r2SCAN+rVV10 run on Ru(0001)–Si₃N₄(101̄0) (α-silicon nitride type) interface finished: interface distance d_int = 1.89 Å
r2SCAN+rVV10 run on Ru(0001)–berlinite-type GaPO₄(011̄2) interface finished: interface distance d_int = 2.04 Å
r2SCAN+rVV10 run on TiN(001)–HfO₂(110) (polar orthorhombic hafnia type) interface finished: interface distance d_int = 1.98 Å
r2SCAN+rVV10 run on Cu(001)–Ga₂O₃(010) (β-gallia type) interface finished: interface distance d_int = 1.75 Å
r2SCAN+rVV10 run on Sr(111) on Ta-ended TaB2(0001) (aluminium diboride structure) finished: interface distance d_int = 3.00 Å
r2SCAN+rVV10 run on Ir(111)–GeO₂(101) (rutile type) interface finished: interface distance d_int = 1.82 Å
r2SCAN+rVV10 run on Tl(0001)–Al₂O₃(112̄0) (corundum type) interface finished: interface distance d_int = 2.43 Å
r2SCAN+rVV10 run on Cu(001)–rhombohedral trifluoride-type AlF₃(112̄0) interface finished: interface distance d_int = 2.40 Å